First-principles data

| crystal | case | method | remark | result |
|---|---|---|---|---|
| In-Ga-O in the amorphous phase (In:Ga at. ratio 1:1) | Ga atom (with a share of the trapped electrons; neighbours O at 1.86, 1.88 and 2.13 Å; nearest metal Ga at 2.58 Å; 1.56 Å from the defect) at an O vacancy holding one H (charge -1; as H on metal; the missing O was bonded to 1 In and 2 Ga; nearest metals Ga at 1.6 Å, Ga at 1.6 Å, In at 2.3 Å, In at 3.4 Å and Ga at 3.6 Å) | LAK on r²SCAN geometries | such values missed their lab check; a learned potential made the glass; metals trap two of the electrons, and in HSE06 such forms are almost never as stable as charge +1 | quadrupole coupling C_Q of ⁷¹Ga 36.0 MHz; field-gradient asymmetry η 0.51 |
| Ga-Zn-O in the amorphous phase (Ga:Zn at. ratio 2:1) | Ga atom (bonded to 4 O; 2.40 Å from the defect) at an O vacancy (charge +2; the missing O was bonded to 2 Ga and 1 Zn; nearest metals Ga at 1.8 Å, Zn at 2.3 Å, Ga at 2.4 Å, Ga at 3.1 Å and Ga at 3.1 Å) | HSE06 on r²SCAN geometries | such values missed their lab check; a learned potential made the glass | quadrupole coupling C_Q of ⁷¹Ga 24.5 MHz |
| amorphous In-Ga oxide (In:Ga = 1:2) | Ga atom (bonded to 5 O; 3.70 Å from the defect) at an O vacancy holding two H (charge +2; as one H on metal and a hydroxyl; the missing O was bonded to 1 In and 2 Ga; nearest metals Ga at 1.9 Å, In at 2.2 Å, Ga at 2.5 Å, Ga at 2.8 Å and Ga at 3.6 Å) | HSE06 on r²SCAN geometries | such values missed their lab check; a learned potential made the glass | quadrupole coupling C_Q of ⁷¹Ga -26.5 MHz |
| Ga-Zn-O in the amorphous phase (Ga:Zn at. ratio 5:1) | Ga atom (bonded to 4 O; 2.58 Å from the defect) at an O vacancy (charge +2; the missing O was bonded to 3 Ga; nearest metals Ga at 2.1 Å, Ga at 2.6 Å, Ga at 2.7 Å, Ga at 2.9 Å and Ga at 3.8 Å) | HSE06 on r²SCAN geometries | such values missed their lab check; a learned potential made the glass; includes a lasting rearrangement of the glass | quadrupole coupling C_Q of ⁷¹Ga -36.1 MHz |
| amorphous Ga-Zn oxide (Ga:Zn = 1:1) | Ga atom (bonded to 4 O at 1.84 to 1.92 Å), defect-free, quenched sample 4 | r²SCAN with semicore states | such values missed their lab check; a learned potential made the glass | quadrupole coupling C_Q of ⁷¹Ga 16.7 MHz |
| In-Ga-Zn oxide (amorphous, 1:4:1 metal atomic ratio) | Ga atom (bonded to 5 O; to 4 O without the defect; 3.12 Å from the defect) at an O vacancy holding one H (charge +1; as H on metal; the missing O was bonded to 2 Ga and 1 Zn; nearest metals Zn at 1.6 Å, Ga at 1.7 Å, Ga at 3.1 Å, Ga at 3.1 Å and Ga at 3.3 Å) | HSE06 on r²SCAN geometries | such values missed their lab check; a learned potential made the glass | quadrupole coupling C_Q of ⁷¹Ga -11.8 MHz |
| amorphous In-Ga oxide (In:Ga = 2:1) | Ga atom (bonded to 4 O at 1.81 to 1.95 Å), defect-free, quenched sample 3 | r²SCAN with semicore states | such values missed their lab check; a learned potential made the glass | quadrupole coupling C_Q of ⁷¹Ga -11.9 MHz |
| In-Ga-Zn oxide (amorphous, 3:2:1 metal atomic ratio) | Ga atom (bonded to 4 O; 2.74 Å from the defect) at interstitial H (charge -1; as H on metal; nearest metals In at 1.8 Å, Zn at 2.1 Å, Ga at 2.7 Å, Zn at 3.1 Å and Ga at 3.5 Å) | HSE06 on r²SCAN geometries | such values missed their lab check; a learned potential made the glass; usually not the lowest form at this charge | quadrupole coupling C_Q of ⁷¹Ga 19.9 MHz |
| glassy Ga2O3 | Ga atom (bonded to 6 O; 2.54 Å from the defect) at interstitial H (charge +1; as a hydroxyl; nearest metals Ga at 2.5 Å, Ga at 2.5 Å, Ga at 2.6 Å, Ga at 2.8 Å and Ga at 2.8 Å) | r2SCAN meta-GGA | such values missed their lab check; a learned potential made the glass | quadrupole coupling C_Q of ⁷¹Ga -10.2 MHz; field-gradient asymmetry η 0.18 |
| amorphous In-Ga oxide (In:Ga = 1:5) | Ga atom (bonded to 4 O; 2.63 Å from the defect) at interstitial H (charge +1; as a hydroxyl; nearest metals Ga at 2.4 Å, Ga at 2.6 Å, Ga at 2.7 Å, In at 2.8 Å and In at 2.9 Å) | r2SCAN meta-GGA | such values missed their lab check; a learned potential made the glass | quadrupole coupling C_Q of ⁷¹Ga 12.3 MHz; field-gradient asymmetry η 0.86 |
| Ga-Zn-O in the amorphous phase (Ga:Zn at. ratio 1:2) | Ga atom (bonded to 4 O; 3.08 Å from the defect) at an O vacancy holding two H (charge 0; as two H on metals; the missing O was bonded to 1 Ga and 3 Zn; nearest metals Zn at 2.0 Å, Ga at 2.2 Å, Zn at 2.3 Å, Zn at 2.3 Å and Ga at 3.3 Å) | HSE06 on r²SCAN geometries | such values missed their lab check; a learned potential made the glass; the sign means little, as η is near 1 | quadrupole coupling C_Q of ⁷¹Ga -8.9 MHz |
| glassy InGaZnO4 | Ga atom (bonded to 4 O; 3.84 Å from the defect) at interstitial H (charge -1; as H on metal; nearest metals Zn at 1.6 Å, In at 1.9 Å, Zn at 2.5 Å, Ga at 3.5 Å and Ga at 3.5 Å) | r2SCAN meta-GGA | such values missed their lab check; a learned potential made the glass; usually not the lowest form at this charge | quadrupole coupling C_Q of ⁷¹Ga -18.6 MHz; field-gradient asymmetry η 0.79 |